{"compound": "ZrAgCu4", "space_group": "No. 216", "method": "EAM (force field)", "lowest optical phonon at the zone centre (negative if imaginary) [cm⁻¹]": 80.83}
{"compound": "AlGa3P3Sb", "space_group": "No. 156", "method": "PBEsol+D3(BJ)", "remark": "doubtful: it includes the strain energy of another functional's geometry", "formation energy [eV per atom]": -0.26}
{"compound": "AgBaAs", "space_group": "P-6m2", "method": "DFT (PBEsol)", "elastic constant C33 [GPa]": 80.37, "elastic constant C44 [GPa]": 23.72, "Poisson's ratio (Hill average)": 0.256, "longitudinal speed of sound in a polycrystal [km/s]": 3.773, "transverse speed of sound in a polycrystal [km/s]": 2.162, "elastic Debye temperature [K]": 238.8}
{"compound": "WTaMo4", "space_group": "No. 65", "method": "DFT-LDA", "volume [Å³ per atom]": 15.5}